- orthorhombic B4N3P (space group Amm2), neutral phosphorus-site vacancy (VP), vs. pure elements, 64 atoms/cell: r²SCAN+rVV10 formation energy 1.12 eV
- CaIr2Sn2 (space group P4/nmm), neutral Ir-on-Sn antisite (4-fold site), 30-atom cell, from the pure elements: r²SCAN+SOC (remark: doubtful: it includes the strain energy of another functional's geometry) formation energy 1.21 eV
- hexagonal NbVO4 (space group P-6m2), neutral niobium-site vacancy (v_Nb), vs. pure elements, 24 atoms/cell: r²SCAN+D3(BJ) (remark: doubtful: it includes the strain energy of another functional's geometry) formation energy 6.19 eV
- monoclinic Ni3TiSi4 (space group Pm), neutral nickel-on-titanium antisite defect (NiTi), vs. pure elements, 32 atoms/cell: HSE06 (remark: doubtful: it includes the strain energy of another functional's geometry) formation energy -0.23 eV
- trigonal Pt2RhRu3 (space group P3m1), neutral platinum-on-ruthenium antisite defect (PtRu) (next to 3 Rh and 9 Ru), vs. pure elements, 54 atoms/cell: PET-OMat-S (machine-learned potential) formation energy 0.17 eV
- Ag5Al7 (space group Pm), neutral Ag vacancy (site 3 of 4), 24-atom cell, Al-rich: PBEsol formation energy 0.62 eV
- tetragonal PdLiH (space group P4/mmm), neutral lithium-site vacancy (VLi), vs. pure elements, 48 atoms/cell: r2SCAN formation energy 0.93 eV
- monoclinic Na2KPO3S (space group Cm), neutral sodium-on-potassium antisite defect (NaK), vs. pure elements, 32 atoms/cell: HSE06 (remark: doubtful: it includes the strain energy of another functional's geometry) formation energy 0.41 eV